crystal & symmetry & case & theory & result \\
\hline
ThNp2F11 & Ibam & 237Np Mössbauer spectrum & r2SCAN meta-GGA & δ_IS (Np, rel. to NpAl2) 15 mm/s \\
Ca5Y3Se8 & R-3m & - & r²SCAN+rVV10 & bare conduction-electron plasma energy E_p 3.85 eV; lowest unscreened intraband plasma energy over electric-field directions 3.51 eV; lowest plasmon frequency 1.75 eV; width of the transparent window on the high-energy side of the plasmon 1.85 eV; solar-weighted absorptance of an optically thick sample 61 %; fraction of daylight transmitted by a 10-nm-thick film 90 % \\